DFT results

| crystal | case | functional | remark | result |
|---|---|---|---|---|
| otherwise H-terminated 4H-SiC(000-1) with bilayer steps | reaction N2(g) → N2* (addition to dangling bonds; one N atom bonds to each site) at an atom of a step's edge and a top atom bonded to it (bare Si and bare C), 2.62 nm² cell | r²SCAN+rVV10 | - | d(N–Si) at the TS (bond formed) 1.88 Å; d(N–C) at the TS (bond formed) 1.86 Å; lower bound on the imaginary frequency of the transition state 202 1/cm |
| amorphous Si<sub>3</sub>N<sub>4</sub>, surface groups: 4.3 NH<sub>2</sub>/nm² + 4.3 NH/nm² | reaction Mo(NtBu)2(NMe2)2 → MoC12H30N4* (in which the surface's N-Si bond parts; Mo(NtBu)2(NMe2)2 = bis(tert-butylimido)bis(dimethylamido)molybdenum), 2.33 nm² cell | r²SCAN+rVV10 | one patch of a glass that a learned potential made; the slab has a lower form | d<sub>TS</sub>(N–Si) of the bond formed in the reaction 2.44 Å; d<sub>TS</sub>(N–Si) of the bond cleaved in the reaction 2.20 Å; lower bound on the imaginary frequency of the transition state 188 1/cm |